Simulation summary

r2SCAN-D4//ωB97X-D3(BJ) gives the gas-phase dissociative electron attachment e⁻ + CoCp(NCMe) → Co(NCMe) + Cp⁻ (NCMe: acetonitrile) (remark: not checked against measurements; a ground state's spin is unsure) a minimum energy thermochemically required for the reaction at 0 K of 2.30 eV.

HSE06 predicts that O added to a regular Ge-Ge bond near the nitridated GeO2/Ge(001) interface (distance from interface 2 into the Ge: 1.1 Å) (remark: one site in one model; the defect moves or rebonds away from this site; not checked against measurements) has an E_bind of O (isolated-atom reference, positive = stable against loss of the atom), same charge 0 with and without the atom of 4.78 eV, an Eb vs. free O atom (EF = EV of Ge, positive if bound) of 4.78 eV, an E_bind (isolated O atom reference, EF = EV + Eg/2 of Ge, > 0 if bound) of 4.78 eV and a binding energy Eb with respect to a free O atom (EF at the Ge CBM, Eb > 0 if bound) of 4.78 eV.

optB86b-vdW gives monolayer SnS2 on a polar monolayer of α-In2Se3-type Al2Se3 (1×1 on 1×1 cells, the polar layer strained to fit, the polar layer's dipole away from SnS2, which lies on its sixfold side) (remark: not checked against measurements) a change in electrostatic potential from the vacuum below to the vacuum above of -1.913 V.

ωB97M-V//ωB97X-D3(BJ) predicts that the gas-phase reaction Mo(cyclo[CH2CHCHCHCHCHCH])(CO)2 + Si(CH3)(OSiH3)3 → Mo(cyclo[CH2CHCHCHCHCHCH])(Si(OSiH3)3)(CH3)(CO)2 (second reactant: a molecular model of a methyl; surface modeled: a low-k organosilicate) (remark: not checked against measurements; the path may end in a higher isomer of the product) has a ΔH_rxn at 298 K of -29.0 kJ mol⁻¹, a reaction Gibbs free energy (T = 100 °C, p = 1 bar) of 47.8 kJ mol⁻¹, a reaction Gibbs free energy (T = 200 °C, p = 1 bar) of 68.6 kJ mol⁻¹, a reaction Gibbs free energy (T = 300 °C, p = 1 bar) of 89.3 kJ mol⁻¹ and a reaction Gibbs free energy (T = 400 °C, p = 1 bar) of 109.8 kJ mol⁻¹.

r2SCAN+rVV10 gives the band of the scissor of NH2 bonded to Ru and Si (one mode per cell) at the reacting site after the step Ru(chd)(CO)3 → Ru(chd)(CO)2* + CO (chd = 1,3-cyclohexadiene) on β-Si3N4(0001) covered with NH2 (6.0 nm⁻²) and NH (6.0 nm⁻²) (computational cell 1.5 nm² in area) (remark: not checked against measurements; the product may have lower forms) a surface-normal component of the infrared intensity per cell of 2.9 km/mol.

r2SCAN + Landauer transport predicts that Cl at the [1-10]-tilt Σ3 (112) coherent twin boundary in body-centered cubic W (W-site substitution, solute areal density 1.36 nm⁻²) (remark: this method missed its lab check on pure metals' clean boundaries; may not be converged) has an additional specific resistance due to the solute of 0.275 fΩ m², an area-specific resistance of 1.27 fΩ m², a mean electron reflectance of 51.6 % and a Landauer G/A of 0.4060 ×10¹⁵ S/m².

PBEsol predicts that the band of the Si-H stretch of SiH bonded to three Si (4 modes per cell) at the reacting site after the step BCl3(g) → BCl2* + Cl* (at two bonded surface atoms (bare Si and bare Si)) on otherwise H-saturated Si(110) surface (computational cell 1.3 nm² in area) (remark: not checked against measurements; the product may have lower forms; rough, from few k-points) has an IR band intensity per simulation cell (sum over both field directions parallel to the surface) of 140 km/mol.

RPBE//rev-vdW-DF2 gives the dissociation of adsorbed SiBrN(CH3)2 into adsorbed N(CH3)2 and SiBr on Si-terminated ZrSi2(021) (lattice parameters c < a < b) (remark: not checked against measurements) a reaction energy relative to isolated adsorbed species, without coadsorbate interactions of -0.64 eV.